Calculated properties

crystal  system  functional  remark  piezoelectric charge coefficient (d33) [pm/V]  piezoelectric charge coefficient (d31) [pm/V]  piezoelectric charge coefficient (d15) [pm/V]  film piezoelectric modulus d33,f under substrate clamping, along c [pm/V]
wurtzite-structure GaN containing 4.17 at.% magnesium and 4.17 at.% titanium relative to total cations  unstressed single-domain crystal, disorder represented by a single Ga₄₄Mg₂Ti₂N₄₈ quasirandom cell  DFT-r2SCAN  the same calculation in r2SCAN+rVV10 missed its lab check  2.9  -1.4  -2.8  2.12
layer-ordered wurtzite AlN with Y on 16.7% of cation sites, all in every second (0001) cation layer  relaxed lattice, Al₄₀Y₈N₄₈ simulation cell, single ferroelectric domain  DFT-HSE06  the same calculation in r2SCAN+rVV10 missed its lab check  8.2  -3.5  -4.4  5.46